DFT results

crystal, symmetry, case, theory, remark, result
MnFe4B2P, Fmmm, "Ni incorporated on the Mn sublattice, 1 in 4", DFT (r2SCAN), doubtful, substitution energy 0.33 eV
Sr2TiPtO6, I4/m, "(100)-oriented surface, 11.0 Å film", HISS, -, computed Eg 2.91 eV
CuCdHgGaSe4, C2, -, DFT (PBEsol), -, ΔH_mix relative to CuHg2GaSe4 (I-42m) and CuCd2GaSe4 (I-42m) 0.681 meV/atom
BaSrAl4, F-43m, "Ca substituting for Sr, 1 in 4", WC, doubtful: it includes the strain energy of another functional's geometry, substitution energy -0.03 eV
RuRh3Co2, P3m1, "(11-20)-oriented surface, 5.3 Å film", HISS, -, average DOS within approximately ±0.2 eV of the Fermi level 0.217 states/eV per atom; spin polarisation near the Fermi level -28.41 %; highest spin moment of any atom 2.300 Bohr magnetons
Ag3Zn4Al2, C2/m, -, DFT (PBEsol), -, average DOS within approximately ±0.4 eV of the Fermi level 0.285 states/eV per atom
VSnS4, P2/c, -, DFT (LDA), "doubtful: differences from other cells or methods may come from unequal k-meshes, smearings or other settings", spin polarisation near the Fermi level 47.42 %
willemite (Zn2SiO4), -, "Sb incorporated on the Zn sublattice (site 2 of 2), 1 in 12", DFT (PBEsol), -, total spin moment per cell 1 Bohr magnetons